{"formula": "tetragonal Sr2Pd4As3Pb", "sg": "P-4m2", "case": "-2.25% isotropic strain within the (110) plane", "xc": "MS-B86bl", "calculated bandgap [eV]": 0.00}
{"formula": "rhombohedral potassium rhenium bromide KReBr6", "sg": "R-3", "xc": "OFR2", "calculated bandgap [eV]": 0.00}
{"formula": "rhombohedral MgTi3Fe8 intermetallic", "sg": "R3m", "xc": "r2SCAN", "remark": "doubtful", "calculated bandgap [eV]": 0.00}
{"formula": "tetragonal cadmium tin sulfide CdSn2S3", "sg": "I4/mmm", "xc": "r2SCAN", "calculated bandgap [eV]": 0.00}
{"formula": "tetragonal Co2CuAl4 intermetallic", "sg": "I4/mmm", "xc": "r2SCAN+rVV10", "calculated bandgap [eV]": 0.00}
{"formula": "monoclinic C5H5F3GaN", "sg": "P2_1/c", "xc": "DD-RSH-CAM", "calculated bandgap [eV]": 6.47}
{"formula": "tetragonal Ir4ZnGa3 intermetallic", "sg": "P4/mmm", "xc": "HSE06", "calculated bandgap [eV]": 0.00}
{"formula": "ferroelectric LiNbO3", "sg": "R3c", "case": "+4.5% shear strain between [0001] and [11-20]", "xc": "DD-r2SCANH", "calculated bandgap [eV]": 5.58, "expt.": "unstrained LiNbO3 (R3c): band gap 4.19 eV (ultraviolet reflectivity)"}
{"formula": "orthorhombic Ca3ZrTiRuO9", "sg": "Amm2", "xc": "HSE06", "calculated bandgap [eV]": 0.00}
{"formula": "rhombohedral zirconium titanium tin sulfide ZrTiSnS6", "sg": "R3", "xc": "HSE06+D3", "calculated bandgap [eV]": 1.27}
{"formula": "trigonal sodium mercury lanthanum phosphide NaHg2LaP2", "sg": "P-3m1", "xc": "LDA", "calculated bandgap [eV]": 0.00}
{"formula": "tetragonal Ag4Zn5Al intermetallic", "sg": "P4/mmm", "xc": "MS-B86bl", "calculated bandgap [eV]": 0.00}